Computed values

Compound, Space group, Theory, Result
Ba₃Ca₄Sn₄ intermetallic, "Immm, No. 71", r²SCAN, mean Bader basin volume (Ba) 32.8 Å³; mean Bader basin volume (Ca) 17.4 Å³; mean Bader basin volume (Sn) 58.9 Å³
scandium rhodium silicide ScRh₃Si₇, "R3̄c, No. 167", r²SCAN, states at the Fermi level per eV per atom of its element (Sc 3d) 0.18; states at the Fermi level per eV per atom of its element (Rh 4d) 0.11; states at the Fermi level per eV per atom of its element (Si 3p) 0.081
BaSn2F10, C2/c, r²SCAN, volume 14.3 Å³ per atom
YCoSn intermetallic, "Pnma, No. 62", r²SCAN, states at Fermi level with spin-orbit coupling 0.54 per eV per atom